{"compound": "Y2MnFe3Al4C2", "space_group": "Fmmm", "method": "HSE06", "ΔHf [eV per atom]": 0.08}
{"compound": "K3RbBeP2", "space_group": "R3m", "method": "PET-OMat-S (machine-learned potential)", "ΔHf [eV per atom]": -0.38}
{"compound": "CuScCl4", "space_group": "I-4", "method": "r2SCAN", "ΔHf [eV per atom]": -1.72}
{"compound": "SrGaBS4", "space_group": "P4/nbm, #125", "method": "HSE06", "ΔHf [eV per atom]": -1.17}
{"compound": "CaAlLaAg", "space_group": "P4mm, #99", "method": "PET-OMat-S (machine-learned potential)", "ΔHf [eV per atom]": -0.29}
{"compound": "TiZrW2Si2", "space_group": "I4mm, #107", "method": "HSE06", "ΔHf [eV per atom]": -0.52}
{"compound": "HfSnS2Se2", "space_group": "Pm, #6", "method": "rev-vdW-DF2", "ΔHf [eV per atom]": -0.94}
{"compound": "MgAl2Si2", "space_group": "P-3m1, #164", "method": "HSE06", "ΔHf [eV per atom]": -0.02}
{"compound": "K2V2Br5Cl", "space_group": "Amm2, #38", "method": "PBEsol", "remark": "not the ground state", "ΔHf [eV per atom]": -1.32}
{"compound": "CdBe2STe2", "space_group": "C222, #21", "method": "r2SCAN", "ΔHf [eV per atom]": -0.32}
{"compound": "HfZr2GeO8", "space_group": "P-42m", "method": "HSE06", "remark": "doubtful: it includes the strain energy of another functional's geometry", "ΔHf [eV per atom]": -3.21}
{"compound": "Ru3HgSiGe", "space_group": "I4/mmm", "method": "PET-OMat-S (machine-learned potential)", "ΔHf [eV per atom]": -0.11}
{"compound": "Hf2WAg", "space_group": "P4/mmm, #123", "method": "r2SCAN", "ΔHf [eV per atom]": 0.00}
{"compound": "InAlBAs3", "space_group": "Cm, #8", "method": "PBEsol", "ΔHf [eV per atom]": -0.07}
{"compound": "LiTiNO", "space_group": "Pmmn, #59", "method": "HSE06", "remark": "doubtful: it includes the strain energy of another functional's geometry", "ΔHf [eV per atom]": -2.14}
{"compound": "TiNbSe4", "space_group": "P-3m1, #164", "method": "HSE06+D3(BJ)", "ΔHf [eV per atom]": -1.10}
{"compound": "LuZrPd2Sb2", "space_group": "P-3m1", "method": "HSE06", "ΔHf [eV per atom]": -0.99}
{"compound": "Cu2B2STe2Se", "space_group": "C2", "method": "PBEsol", "ΔHf [eV per atom]": -0.02}
{"compound": "Zr2PdH2", "space_group": "I4/mmm", "method": "revTPSS", "remark": "doubtful: it includes the strain energy of another functional's geometry", "ΔHf [eV per atom]": -0.58}
{"compound": "TaRuIrCo", "space_group": "Pmmm, #47", "method": "r2SCAN", "ΔHf [eV per atom]": -0.36}
{"compound": "Cd2Zn3S4Se", "space_group": "Imm2, #44", "method": "r2SCAN", "ΔHf [eV per atom]": -0.88}
{"compound": "Ag6S2Se", "space_group": "I4/mmm, #139", "method": "r2SCAN", "ΔHf [eV per atom]": -0.08}
{"compound": "CsVF3", "space_group": "Pm-3m, #221", "method": "r²SCAN+D3(BJ)", "ΔHf [eV per atom]": -3.08}
{"compound": "SrInGa", "space_group": "P3m1", "method": "PBEsol", "ΔHf [eV per atom]": -0.44}